Simulation summary

CH3CH(CH3)O on Ir(111) was studied in rev-vdW-DF2, where its nearest surface Ir distance from adsorbate O equals 2.17 Å, its d_C–C of the adsorbed species equals 1.51 Å and its d_C–O of the adsorbed species equals 1.47 Å.